Calculated properties

compound  case  functional  remark  result
thermal ALD of TiSi films on a (210)-oriented, Si-terminated TiSi substrate (b < c < a) by successive exposures to Ti(C6H6)2 and Si3H8  doses: 10 Pa for 2 s then 100 Pa for 10 s, with 5 s purges  a mean-field microkinetic model on rev-vdW-DF2 (worse than guessing on published processes)  this model missed its lab check; the model has no sink for the precursor's carbon, so any that stays limits growth; no growth of TiSi, with solid C favoured; that may be false, as this functional puts deposition too far uphill; not yet steady  net Si growth per cycle (400 °C) 0.00 atoms/nm²; net Ti growth per cycle (400 °C) 0.00 atoms/nm²
thermal ALD of TiSi2 on Si/Ti-terminated C54-TiSi2(131) (axes a < b < c) from Ti(N(CH3)2)2Cl2, then SiH4  doses: 10 Pa for 2 s then 100 Pa for 10 s, with 5 s purges  a mean-field microkinetic model on rev-vdW-DF2 (worse than guessing on published processes)  this model missed its lab check; growth from the precursor alone may be false; the model has no sink for the precursor's carbon, so any that stays limits growth; saturation is unsure, as dense layers rebuild the surface; no growth of TiSi2, with solid C favoured; that may be false, as this functional puts deposition too far uphill; not yet steady  net Si growth per cycle (400 °C) 0.086 atoms/nm²; net Ti growth per cycle (400 °C) 0.043 atoms/nm²
thermal ALD of ZrSi2 on Si-terminated ZrSi2(021) (axes c < a < b) from ZrCp2Cl2, then SiHCl3, then H2  doses: 10 Pa for 2 s then 100 Pa for 10 s then 100 Pa for 10 s, with 5 s purges  a mean-field microkinetic model on optB88-vdW//rev-vdW-DF2 (worse than guessing on published processes)  this model missed its lab check; the model has no sink for the precursor's carbon, so any that stays limits growth; some by-products' volatility is assumed; no growth of ZrSi2, with solid SiC favoured; that may be false, as this functional puts deposition too far uphill  net Si growth per cycle (100 °C) 0.00 atoms/nm²; net Zr growth per cycle (100 °C) 0.00 atoms/nm²
three-step thermal ALD of TaSi2 with TaCl5, SiCl4 and H2 pulses, in that order, on Si-terminated TaSi2(10-12)  doses: 10 Pa for 2 s then 100 Pa for 10 s then 100 Pa for 10 s, with 5 s purges  a mean-field microkinetic model on optB88-vdW//rev-vdW-DF2 (worse than guessing on published processes)  this model missed its lab check; some by-products' volatility is assumed; no growth of TaSi2; that may be false, as this functional puts deposition too far uphill; not yet steady  net Si growth per cycle (200 °C) -0.086 atoms/nm²
thermal atomic layer deposition of Mo3Si on the Si-terminated Mo3Si(110) surface from MoH2Cp2 followed by Si2H6  doses: 10 Pa for 2 s then 100 Pa for 10 s, with 5 s purges  a mean-field microkinetic model on RPBE//rev-vdW-DF2 (worse than guessing on published processes)  this model missed its lab check; growth from the precursor alone may be false; the model has no sink for the precursor's carbon, so any that stays limits growth; no growth of Mo3Si, with solid C favoured; that may be false, as this functional puts deposition too far uphill  net Si growth per cycle (400 °C) 0.0065 atoms/nm²